DFT results

| formula | case | functional | d(Ga–Cl) for the bond formed by the reaction [angstrom] | Ga-Cl Mayer bond order (bond formed by the reaction) |
|---|---|---|---|---|
| Pt(CH3)Cl(CO)2···Ga(CH3)2Cl product complex formed by gas-phase ligand exchange between PtCl2(CO)2 and Ga(CH3)3 | singlet state | ωB97X-D3(BJ) | 2.24 | 0.81 |